formula  system  theory  remark  result
amorphous Ga-Zn oxide (Ga:Zn = 2:1)  O atom (bonded to 2 Ga at 1.82 to 1.83 Å), defect-free, quenched sample 2  r2SCAN  such values missed their lab check; a learned potential made the glass  C_Q(¹⁷O) 5.55 MHz; EFG tensor asymmetry 0.78
a-InGaZnO$_4$ obtained at a quenching rate of 270 K ps⁻¹  O atom (bonded to 1 In, 1 Ga and 2 Zn; 3.62 Å from the defect) at interstitial H (charge +1; as a hydroxyl; nearest metals Zn at 2.3 Å, In at 2.6 Å, Ga at 2.6 Å, Zn at 2.7 Å and In at 3.0 Å)  LAK on r2SCAN geometries  such values missed their lab check; a learned potential made the glass  C_Q(¹⁷O) 2.55 MHz
amorphous InGaZnO_x (In/Ga/Zn molar ratio 3/2/1)  O atom (bonded to 2 Ga and 1 Zn at 1.83 to 2.03 Å), pristine structure from quench run 2  r2SCAN with semicore states  such values missed their lab check; a learned potential made the glass  C_Q(¹⁷O) 5.24 MHz
amorphous In-Ga oxide (In:Ga = 2:1)  O atom (bonded to 2 In and 1 Ga; 3.42 Å from the defect) at an O vacancy (charge +2; the missing O was bonded to 3 In and 1 Ga; nearest metals Ga at 2.1 Å, In at 2.2 Å, In at 2.6 Å, In at 2.6 Å and Ga at 3.3 Å)  HSE06 on r2SCAN geometries  such values missed their lab check; a learned potential made the glass  C_Q(¹⁷O) 3.32 MHz
a-In$_2$O$_3$  O atom (bonded to 4 In at 2.18 to 2.35 Å), pristine structure from quench run 2  r2SCAN  such values missed their lab check; a learned potential made the glass; the sign means little, as η is near 1  C_Q(¹⁷O) 2.71 MHz; EFG tensor asymmetry 0.90
amorphous In-Zn mixed oxide with a molar In-to-Zn ratio of 1:3  O atom (bonded to 1 In and 3 Zn; 2.96 Å from the defect) at an O vacancy (charge +2; the missing O was bonded to 1 In and 3 Zn; nearest metals Zn at 1.7 Å, In at 2.0 Å, Zn at 2.6 Å, Zn at 3.1 Å and Zn at 3.2 Å)  LAK on r2SCAN geometries  such values missed their lab check; a learned potential made the glass  C_Q(¹⁷O) 2.84 MHz
amorphous InGaZnO_x (In/Ga/Zn molar ratio 5/1/6)  O atom (bonded to 2 In and 1 Zn; 3.16 Å from the defect) at an O vacancy holding one H (charge -1; as H on metal; the missing O was bonded to 1 In, 1 Ga and 2 Zn; nearest metals Zn at 2.0 Å, In at 2.1 Å, Zn at 2.3 Å, Ga at 2.4 Å and Zn at 2.9 Å)  LAK on r2SCAN geometries  such values missed their lab check; a learned potential made the glass; it may ionize in a larger cell; metals trap two of the electrons, and in HSE06 such forms are almost never as stable as charge +1  C_Q(¹⁷O) 3.78 MHz
amorphous In-Ga-Zn oxide (In:Ga:Zn = 2:2:1)  O atom (bonded to 2 Ga and 1 Zn at 1.80 to 2.01 Å), defect-free, quenched sample 4  HSE06 on r2SCAN geometries  such values missed their lab check; a learned potential made the glass; the sign means little, as η is near 1  C_Q(¹⁷O) 3.78 MHz
amorphous Ga-Zn mixed oxide with a molar Ga-to-Zn ratio of 1:1  O atom (bonded to 2 Ga and 1 Zn; 3.21 Å from the defect) at an O vacancy (charge 0; the missing O was bonded to 3 Ga; nearest metals Ga at 1.5 Å, Ga at 1.7 Å, Ga at 2.7 Å, Zn at 3.1 Å and Zn at 3.2 Å)  LAK on r2SCAN geometries  such values missed their lab check; a learned potential made the glass  C_Q(¹⁷O) 4.43 MHz
amorphous In-Ga mixed oxide with a molar In-to-Ga ratio of 1:2  O atom (bonded to 3 Ga; 2.29 Å from the defect) at an O vacancy holding two H (charge +2; as one H on metal and a hydroxyl; the missing O was bonded to 4 Ga; nearest metals Ga at 1.8 Å, Ga at 2.0 Å, Ga at 2.2 Å, Ga at 2.2 Å and Ga at 3.3 Å)  r2SCAN  such values missed their lab check; a learned potential made the glass  C_Q(¹⁷O) 5.18 MHz; EFG tensor asymmetry 0.21
amorphous InGaZnO_x (In/Ga/Zn molar ratio 2/1/1)  O atom (bonded to 2 In and 1 Ga; 2.95 Å from the defect) at interstitial H (charge -1; as H on metal; nearest metals Zn at 1.6 Å, In at 1.8 Å, In at 3.2 Å, In at 3.4 Å and Ga at 3.5 Å)  HSE06 on r2SCAN geometries  such values missed their lab check; a learned potential made the glass; usually not the lowest form at this charge; includes a lasting rearrangement of the glass  C_Q(¹⁷O) 6.01 MHz
amorphous In-Zn mixed oxide with a molar In-to-Zn ratio of 2:1  O atom (bonded to 2 In and 1 Zn; 3.29 Å from the defect) at an O vacancy holding one H (charge +1; as H on metal; the missing O was bonded to 3 In; nearest metals In at 1.8 Å, In at 2.1 Å, In at 3.5 Å, In at 3.6 Å and In at 3.6 Å)  r2SCAN  such values missed their lab check; a learned potential made the glass; includes a lasting rearrangement of the glass  C_Q(¹⁷O) 5.06 MHz; EFG tensor asymmetry 0.52
amorphous In-Ga mixed oxide with a molar In-to-Ga ratio of 1:1  O atom (bonded to 1 In and 2 Ga at 1.83 to 2.07 Å), pristine structure from quench run 2  HSE06 on r2SCAN geometries  such values missed their lab check; a learned potential made the glass  C_Q(¹⁷O) 5.92 MHz
amorphous In-Ga-Zn oxide (In:Ga:Zn = 1:3:6)  O atom (bonded to 2 In, 1 Ga and 1 Zn; 2.80 Å from the defect) at an O vacancy (charge 0; the missing O was bonded to 2 In, 1 Ga and 1 Zn; nearest metals Zn at 1.8 Å, In at 1.8 Å, Ga at 2.3 Å, In at 2.6 Å and Zn at 3.3 Å)  r2SCAN  such values missed their lab check; a learned potential made the glass; it may ionize in a larger cell; the sign means little, as η is near 1  C_Q(¹⁷O) 1.86 MHz; EFG tensor asymmetry 0.93
amorphous InGaZnO_x (In/Ga/Zn molar ratio 1/2/1)  O atom (bonded to 1 In and 2 Ga; 2.74 Å from the defect) at an O vacancy holding two H (charge +2; as one H on metal and a hydroxyl; the missing O was bonded to 1 In, 2 Ga and 1 Zn; nearest metals Zn at 1.8 Å, In at 2.0 Å, Ga at 2.4 Å, Ga at 2.8 Å and Ga at 3.2 Å)  HSE06 on r2SCAN geometries  such values missed their lab check; a learned potential made the glass; includes a lasting rearrangement of the glass  C_Q(¹⁷O) 5.15 MHz
amorphous InGaZnO_x (In/Ga/Zn molar ratio 2/3/1)  O atom (bonded to 1 In and 2 Ga at 1.82 to 2.14 Å), pristine structure from quench run 2  r2SCAN with semicore states  such values missed their lab check; a learned potential made the glass  C_Q(¹⁷O) 3.29 MHz
amorphous InGaZnO_x (In/Ga/Zn molar ratio 2/1/3)  O atom (bonded to 1 In, 1 Ga and 1 Zn; 3.04 Å from the defect) at interstitial H (charge -1; as a hydroxyl; nearest metals Zn at 2.4 Å, Zn at 2.5 Å, In at 2.6 Å, In at 2.6 Å and In at 2.7 Å)  HSE06 on r2SCAN geometries  such values missed their lab check; a learned potential made the glass; metals trap two of the electrons, and in HSE06 such forms are almost never as stable as charge +1; includes a lasting rearrangement of the glass  C_Q(¹⁷O) -5.59 MHz
a-Ga$_2$O$_3$  O atom (bonded to 3 Ga; 3.50 Å from the defect) at an O vacancy (charge 0; the missing O was bonded to 3 Ga; nearest metals Ga at 1.6 Å, Ga at 1.6 Å, Ga at 1.9 Å, Ga at 3.4 Å and Ga at 3.5 Å)  r2SCAN  such values missed their lab check; a learned potential made the glass  C_Q(¹⁷O) 5.34 MHz; EFG tensor asymmetry 0.44
amorphous InGaZnO_x (In/Ga/Zn molar ratio 1/4/1)  O atom (bonded to 1 In, 1 Ga and 1 Zn; 2.94 Å from the defect) at an O vacancy holding one H (charge +1; as H on metal; the missing O was bonded to 1 In and 2 Ga; nearest metals Zn at 2.0 Å, In at 2.3 Å, Ga at 2.7 Å, Ga at 3.1 Å and Ga at 3.4 Å)  r2SCAN  such values missed their lab check; a learned potential made the glass; includes a lasting rearrangement of the glass  C_Q(¹⁷O) 5.37 MHz; EFG tensor asymmetry 0.28
amorphous InGaZnO_x (In/Ga/Zn molar ratio 5/1/3)  O atom (bonded to 1 In, 1 Ga and 2 Zn at 1.90 to 2.24 Å), pristine structure from quench run 4  r2SCAN with semicore states  such values missed their lab check; a learned potential made the glass  C_Q(¹⁷O) 2.50 MHz
amorphous InGaZnO_x (In/Ga/Zn molar ratio 1/1/4)  O atom (bonded to 2 Ga and 1 Zn at 1.79 to 2.10 Å), pristine structure from quench run 2  LAK on r2SCAN geometries  such values missed their lab check; a learned potential made the glass  C_Q(¹⁷O) 4.39 MHz
amorphous In-Zn mixed oxide with a molar In-to-Zn ratio of 1:1  O atom (bonded to 4 In; 2.88 Å from the defect) at an O vacancy holding one H (charge +1; as H on metal; the missing O was bonded to 4 In; nearest metals In at 2.1 Å, In at 2.1 Å, In at 2.4 Å, In at 2.5 Å and In at 3.6 Å)  r2SCAN  such values missed their lab check; a learned potential made the glass  C_Q(¹⁷O) 1.47 MHz; EFG tensor asymmetry 0.20
amorphous In-Ga-Zn oxide (In:Ga:Zn = 1:3:2)  O atom (bonded to 1 In, 1 Ga and 1 Zn at 1.83 to 2.08 Å), defect-free, quenched sample 4  HSE06 on r2SCAN geometries  such values missed their lab check; a learned potential made the glass  C_Q(¹⁷O) 4.57 MHz
amorphous In-Ga oxide (In:Ga = 3:1)  O atom (bonded to 2 In and 1 Ga; 3.51 Å from the defect) at an O vacancy holding one H (charge -1; as H on metal; the missing O was bonded to 2 In and 1 Ga; nearest metals In at 2.0 Å, In at 2.0 Å, In at 3.4 Å, In at 3.4 Å and In at 3.5 Å)  HSE06 on r2SCAN geometries  such values missed their lab check; a learned potential made the glass; metals trap two of the electrons, and in HSE06 such forms are almost never as stable as charge +1  C_Q(¹⁷O) 5.33 MHz